| formula | space group | system | method | remark | result |
|---|---|---|---|---|---|
| amorphous TiSi2O6 | - | reaction Ti-O + NH3 → Ti-NH2 + H-O of one molecule with one Ti-O bond, at one 1.93 Å bond picked as typical, with the attacked Ti bonded to 5 O, and the leaving O to 3 Ti at angles of 92° and 128° to the bond | PBE0-D3(BJ) on r2SCAN+rVV10 geometries | barely checked against measurements; a learned potential made the glass; other bonds change too; probably about 0.2 eV too low, to judge by coupled cluster on molecules; the search is unsure in glasses with a metal; includes the molecule's move from another atom, where it may react more easily | activation energy E_a from the lowest-energy pre-reaction state at the bond 2.15 eV |
| adsorbate-free Cu(100) surface | - | ordered monolayer of the thiol C11H22S (R-SH → RS* + ½ H2, R = undec-10-enyl), packing density 3.94 molecules/nm², 1 per supercell | rev-vdW-DF2 | this kind of calculation missed its lab check; without the metal adatoms that real thiolates bind; such changes were mostly too negative | work function difference (coated minus uncoated) -1.20 eV |
| Ni(111) with a terrace I density of 1.2 per nm² | - | etch step *Ni + *I → NiI(g) (the Ni is an adatom, and takes I from the terrace), 0.83 nm² supercell | rev-vdW-DF2//r2SCAN+rVV10 | not checked against measurements | forward activation energy 0.11 eV; backward barrier from the adsorbed product state 0.11 eV |
| amorphous Ga-Zn oxide (Ga:Zn = 2:1) | - | Zn atom (with a share of the trapped electrons; neighbours O at 2.06, 2.09 and 2.10 Å; nearest metal Ga at 2.41 Å; 1.31 Å from the defect) at an O vacancy (charge 0; the missing O was bonded to 2 Ga and 1 Zn; nearest metals Zn at 1.3 Å, Ga at 1.6 Å, Ga at 2.8 Å, Ga at 3.2 Å and Ga at 3.5 Å) | r²SCAN | a learned potential made the glass; includes a lasting rearrangement of the glass | sphere-projected s population difference for the same atom (defective minus defect-free) 0.06 |
| tetragonal lead titanate | - | Er dopant on a Pb site, using elemental reference phases for the atomic chemical potentials | r2SCAN with HSE06 band edges | the guest's 4f shell is frozen; not checked against measurements | formation energy with the Fermi level at midgap -5.94 eV; most stable charge state with the Fermi level at midgap 1 e |
| H_i in the interfacial region of Si2N2O on Si(001) | - | on the a-Si2N2O side, 0.1 Å from interface 2, bonds: 1 N at charge +1, 1 Si at charge -1 | HSE | one site in one model; this method missed its lab check | isotropic 29Si hyperfine splitting constant of the atom bearing the most spin density, in the 0 charge state -216.0 MHz |
| reaction Ir(hfac)(CO)2(g) + 10 O3(g) + 5/2 H2(g) → Ir(s) + 7 CO2(g) + 10 O2(g) + 6 HF(g) | - | hfac: hexafluoroacetylacetonate | r2SCAN+rVV10//rev-vdW-DF2 | this method missed its lab check, putting depositions too far uphill | electronic energy of reaction -42.14 eV; ΔG_rxn (200 °C, each gas at 1 bar) -48.44 eV; ΔG_rxn (300 °C, each gas at 1 bar) -49.82 eV; ΔG_rxn (400 °C, each gas at 1 bar) -51.18 eV |
| HfSiO4 | I41/amd | Ti on Hf's site, charge -2, spin 1, about Cs symmetry, nucleus: Si with 4 O at 1.60 to 1.63 Å, 3.53 Å from the atom with the most spin | PBEsol on HSE06 geometries | - | net unpaired spin inside the atomic Voronoi polyhedron 0.007 electrons |
| initially bare rutile SnO2(110), after adsorbing 2.3 HBr per nm² | - | 1.29 nm² cell | r2SCAN+rVV10 | sensitive to the slab's thickness | mean Bader charge of added H bonded to 1 O 0.62 e; d_H-O (avg.), added H bound to 1 O 0.978 Å |
| polar orthorhombic (Pca21) Hf0.5Zr0.5O2 with La on 6.25% of the cation sites and Ta on 6.25% of the cation sites | - | (001) thin film under +2% epitaxial strain, equal biaxial, one Hf14Zr14La2Ta2O64 SQS supercell, single-domain, Cartesian 1 along the longest lattice vector of the polar cell, 3 along +P with fluorite as the zero of polarization | r²SCAN | not checked against measurements | elastic tensor component C44 73 GPa; elastic tensor component C55 22 GPa; elastic tensor component C66 79 GPa |
| wurtzite GaN | P63mc | B on Ga's site next to interstitial Ga, charge 0, spin 1/2, about Cs symmetry, nucleus: Ga with 3 N at 1.93 to 1.95 Å and 1 B at 2.02 Å, 2.74 Å from the atom with the most spin | DD-PBE0 on HSE06 geometries | the isotropic part lacks core polarization | ⁶⁹Ga isotropic hyperfine coupling 884 MHz; anisotropic part (A∥ − a_iso)/2 of the ⁶⁹Ga hyperfine interaction 61.3 MHz |
| aminated monoclinic HfO2(001) covered with bridging NH2 (3.8 per nm²) and bridging OH (3.8 per nm²) | - | band of the rock of NH2 bonded to two Hf (3 modes per cell) at the reacting site before the step N-H* + HfCl4 → N-HfCl3* + HCl, 1.1 nm² surface cell | r2SCAN+rVV10 | not checked against measurements | infrared intensity per cell for polarization perpendicular to the surface 2.2 km/mol |